DFT results

With r2SCAN+rVV10 on rev-vdW-DF2 geometries, we obtain for an ordered monolayer of the thiol C12H26S (R-SH → RS* + H*, R = dodecyl, H* on a surface anion) on bare RuO2(110) surface (molecules packed at 3.4 per nm², 2 to a cell) (remark: not checked against measurements; r2SCAN+rVV10's magnetism here may be an artefact) a substrate work function before coating of 5.61 eV.
Calculations on an ordered monolayer of the phosphonic acid C4H11O3P (R-PO(OH)2 → RPO3H* + ½ H2, R = butyl) on pristine (001) surface of β-Mo2N (molecules packed at 3.69 per nm², 2 to a cell) with rev-vdW-DF2 (remark: not checked against measurements; r2SCAN+rVV10's magnetism here may be an artefact) yield a substrate work function before coating of 4.13 eV.
With optB88-vdW on rev-vdW-DF2 geometries, we obtain for an ordered monolayer of the sulfonic acid C4H10O3S (R-SO3H → RSO3* + ½ H2, R = butyl) on Al(111) (clean surface) (molecules packed at 3.63 per nm², 1 to a cell) (remark: not checked against measurements; noisy by about 0.05 eV) a substrate work function before coating of 4.22 eV.
Calculations on an ordered monolayer of the alkyne C10H18 (R-C≡CH → RCC* + ½ H2, R = octyl) on bare Pt(111) (3.75 molecules per nm², 1 per cell) with optB88-vdW on rev-vdW-DF2 geometries (remark: not checked against measurements; noisy by about 0.05 eV) yield a substrate work function before coating of 6.00 eV.
With r2SCAN+rVV10 on rev-vdW-DF2 geometries, we obtain for an ordered monolayer of the carboxylic acid C19H38O2 (R-COOH → RCOO* + ½ H2, R = octadecyl) on bare tetragonal W2N(001), of the β-Mo2N type (5.46 molecules per nm², 1 per cell) (remark: not checked against measurements) a substrate work function before coating of 3.92 eV.
With optB88-vdW on rev-vdW-DF2 geometries, we obtain for an ordered monolayer of the phosphonic acid C4H11O3P (R-PO(OH)2 → RPO3* + H2, R = butyl) on bare NiAl(110) (3.46 molecules per nm², 2 per cell) (remark: not checked against measurements; noisy by about 0.05 eV) a substrate work function before coating of 4.89 eV.
With optB88-vdW on rev-vdW-DF2 geometries, we obtain for an ordered monolayer of the alcohol C4H10O (R-OH → RO* + ½ H2, R = butyl) on Ni(111) (clean surface) (molecules packed at 5.5 per nm², 2 to a cell) (remark: not checked against measurements; noisy by about 0.05 eV) a substrate work function before coating of 5.38 eV.
With optB88-vdW on rev-vdW-DF2 geometries, we obtain for an ordered monolayer of the sulfonic acid C4H10O3S (R-SO3H → RSO3* + ½ H2, R = butyl) on bare TiN(100) surface (molecules packed at 4.48 per nm², 2 to a cell) (remark: not checked against measurements; noisy by about 0.05 eV) a substrate work function before coating of 3.18 eV.